Computed values

Compound & Symmetry & System & Functional & Net magnetic moment [μB per atom] \\
\hline
Cu1 Ni3 & #44 & (1 0 0)-oriented surface, 4.9 Å film & HSE06 & 0.64 \\
Ag1 Sr1 Te3 V1 & #11 & - & mBEEF & 0.34 \\